First-principles data

Dy-Nb-Al compound DyNb₂Al₄ (space group I4/mmm, tetragonal) by MACE-MPA-0 (machine-learned potential) -> cell volume per atom 18.6 Å³/atom
wurtzite CuH, (0001) plane strained biaxially by +2.4%, remaining dimensions unchanged by PBEsol+D3 (remark: doubtful) -> me* 0.17 m0